First-principles data

r²SCAN run on FeGaAl [P4/nmm] finished: average energy of a set of vacancies = 1.58 eV
r²SCAN run on Fe2Rh5Ge [Pbam] finished: average energy of a set of vacancies = 1.74 eV